Simulation summary

At the GGA-PBEsol level, neutral antisite La on the Al sublattice in tetragonal LaCuAlSi2 (lanthanum copper aluminum silicide) (space group I-4m2, #119) (vs. pure elements, 25 atoms/cell) shows a defect formation enthalpy ΔHf of 1.9 eV.
According to r²SCAN, neutral antisite Sc on the Mg sublattice in tetragonal Mg2Y3Sc intermetallic (space group P4/mmm, #123) (vs. pure elements, 54 atoms/cell) has a defect formation enthalpy ΔHf of 0.5 eV.